Simulation summary

the reaction of Pt(CH3)2(CO)2 with N2H4 to form Pt(NH2NH)(CH3)(CO)2 and CH4 in the gas phase was studied in transition-state theory with Eckart tunneling on ωB97M-V//ωB97X-D3(BJ) (remark: this method missed its lab check on rates), where its log10 of the reaction probability per collision (100 °C, high-pressure limit) equals -29.4, its log10 of the reaction probability per collision (200 °C, high-pressure limit) equals -24.5, its log10 of the reaction probability per collision (300 °C, high-pressure limit) equals -21.2 and its log10 of the reaction probability per collision (400 °C, high-pressure limit) equals -18.8.